DFT results

[AM05] blue gold (In2Au), vanadium at the Au position, 1 of 8 replaced: DOS within ~0.4 eV of EF = 0.422 states/eV per atom, spin polarisation near the Fermi level = 4.32 %, total spin moment ms of the cell = 2.731 μB, maximum local spin moment = 2.507 μB
[PBEsol] Sr2TaNbN2O4 (I4): harmonic mean of the directional hole effective masses = 0.501 mₑ, Voigt–Reuss–Hill shear modulus = 96.63 GPa, VRH-averaged elastic modulus E = 236.6 GPa, highest zone-center phonon frequency of the computed cell = 907.5 cm-1, ΔE_mix vs. I4cm SrNbNO2 and I4cm SrTaNO2 = 1.631 meV atom⁻¹, Hill-averaged Poisson ratio = 0.224
[r2SCAN] Al2Ag2S2TeSe (P1): me* = 0.20 mₑ
[r2SCAN] ReRa2AgS6 (Fm-3m): volume = 24.2 Å^3/atom
[LDA] (110)-oriented ordered SnS0.2Se0.8 surface (I4/mmm), thickness t = 11.8 Å (remark: doubtful: it includes the strain energy of another functional's geometry): surface formation energy = 0.32 J m⁻²
[r²SCAN+SOC] Y3RhGa3Sn2 (P-62m), (10-10) surface, 18.6 Å film: work function φ = 3.50 eV
[r²SCAN+rVV10] (100)-oriented MnBa2B2O6 surface (C2/m), thickness t = 12.5 Å (remark: not the ground state): electron affinity χ = 0.71 eV
[HSE03] Ni2Ca2Ge, thin (100)-oriented layer, ca. 9 Å thick, in the ordered crystal's own setting: calculated band gap = 0.00 eV
[PBEsol] Cu3SbTe4 (Fmm2): volume = 27.1 Å^3/atom
[HSE06] Cd3MgSSe3 (Cm): E_f = -0.94 eV atom⁻¹
[TASK] Ti3AlC2 (P63/mmc): DOS within ~0.4 eV of EF = 0.274 states/eV per atom
[r2SCAN] (100)-oriented InAuSr surface (Pnma), thickness t = 11.5 Å: surface formation energy = 0.86 J m⁻²
[r2SCAN] ordered Ta0.75Nb0.25Sn2 (P422): E_f = 0.01 eV atom⁻¹
[MS1] ordered Sr0.5Ca0.5Bi3 (P4/mmm), neutral Bi antisite on the Ca site, 32 atoms per supercell, pure elements as reference (remark: doubtful: it includes the strain energy of another functional's geometry): formation energy E_f = 2.98 eV
[PBEsol] (100)-oriented HfCu2S3 surface (P2_1/m), thickness t = 6.0 Å: ionization potential = 4.89 eV
[r2SCAN] Zr5Ge3 (P6_3/mcm), Si at the Ge position, 1 of 12 replaced: energy of substitution = 0.01 eV
[HSE06+D3] C2N2H5Cl (Cmc2_1), atomically thin sheet, 1 ML: me* = 3.10 mₑ
[PBEsol] Ag2Pt3 (P-3m1): DOS within ~0.4 eV of EF = 0.833 states/eV per atom
[PET-MAD-S 1.6 (machine-learned potential)] Ga3RhSr (I4mm): volume = 20.2 Å^3/atom
[r2SCAN] ordered CdS0.5Se0.5 (P-4m2), P at the Se position, 1 of 8 replaced (remark: doubtful): total spin moment ms of the cell = 0.333 μB, maximum local spin moment = 0.125 μB
[r2SCAN] (10-10)-oriented Zr4CN3 surface (P-3m1), thickness t = 13.8 Å: DOS within ~0.2 eV of EF = 0.297 states/eV per atom
[DD-PBE0] Sr4BiBr5 (C2/m): calculated width of the largest electronic gap close to EF = 2.679 eV, calculated energy gap between occupied and unoccupied states = 2.679 eV
[r²SCAN+SOC] ZnIr3Sc2 (P-3m1): E_f = -0.82 eV atom⁻¹
[MACE-MPA-0 (machine-learned potential)] InZn3Co8Mn4 (Pm-3m): bulk elastic modulus = 153 GPa